Simulation summary

Neutral V(Si) (site 12 of 13) in monoclinic Si₁₃Sn₃ in Cm (48-atom cell) was studied in optPBE-vdW, where its calculated electronic gap between occupied and empty levels equals 0.000 eV.
tetragonal CaPt₂ScTi in I4̄m2 was studied in r2SCAN-L, where its calculated band gap equals 0.00 eV.